First-principles data

Compound & Case & Method & Remark & Shortest Ga–N bond length [Å] & Longest Ga–N bond length [Å] & Distance from surface Ga to the bonded Cl atom of the adsorbate [Å] \\
\hline
clean GaN(10-10) surface & surface Ga atom (bonded to 3 N, and to Cl of the adsorbate; 0.1 Å below the adsorbate-free surface's top heavy atom; one of 3 alike) beside the adsorbed product of the step HfCl4 → HfCl3* + Cl*, areal coverage of 1.01 per square nanometer & r2SCAN+rVV10 & the product may have lower forms & 1.83 & 1.96 & 2.38 \\